Crystal & System & Functional & Remark & Result \\
\hline
polar o-phase (Pca21) Hf0.5Zr0.5O2 (111) layer between two grounded Pt (111) contacts & 6 cation planes thick, ordered alloy, fcc Pt strained to fit the film, abrupt single-domain model, polarization counted from cubic fluorite, with Ta in place of all the outermost cations and 1/2 O added for each outermost cation at its top interface, at the bottom electrode & RPBE on r2SCAN+rVV10 geometries & the same calculation in r2SCAN+rVV10 missed its lab check; an electrode reconstructed; includes any change in the interface's bonding & change in the interfacial barrier E_C − E_F on ferroelectric switching (P away from minus toward the electrode) -0.08 eV \\
Ti substituting for Cu at the coincidence interface of Al-terminated θ-CuAl2(001) with Ti(0001) & solute on the most compressed Cu site, 1 solute per 1.08 nm², 3:15 surface-cell match, 15° rotation, Ti strained 0.1% and -3.6% & DFT (r2SCAN) & not checked against measurements; an idealized interface, with no sites tried inside the Ti; the partner has distorted; the host has moments that may be an artifact; the interface was relaxed in a higher electronic state; the solute relaxes over 1 Å off that site & energy of the segregated solute minus that of the solute on a substitutional site in bulk CuAl2 -1.32 eV \\
a-InGaO (In:Ga = 1:5) & O atom (bonded to 2 In and 1 Ga at 1.88 to 2.15 Å), sample 3, generated by quenching, no defect introduced & DFT (r2SCAN) & such values missed their lab check; a learned potential made the glass & ¹⁷O quadrupole coupling C_Q (eQV_zz/h) 5.49 MHz; EFG asymmetry parameter η 0.43 \\
β-Ga2O3 & pair made of a sulfur dopant on an oxygen site and an oxygen vacancy, charge +1, spin 1/2, on the O site with 3 Ga at a mean 1.91 Å and the O site with 3 Ga at a mean 1.91 Å, about C1 symmetry, nucleus: S with 3 Ga at 2.19 to 2.37 Å, part of the defect, 2.78 Å from the atom with the most spin & hybrid DFT (HSE06) & this charge is never the stable one; the isotropic part lacks core polarization & A_iso(³³S) 61.4 MHz; b(³³S) [A∥ = a + 2b] 5.98 MHz \\